Simulation summary

[r²SCAN] Ho₂GaSi [P2₁/m]: ρ = 7.99 g/cc, energy relative to competing phases = -14 meV/atom, electronic density of states at the Fermi level N(E_F) = 0.54 per eV per atom
[r²SCAN] LiCu₃Ru₂O₆ [C2/m]: ρ = 6.20 g/cc, energy relative to competing phases = 15 meV/atom, E_coh per atom = 4.63 eV atom⁻¹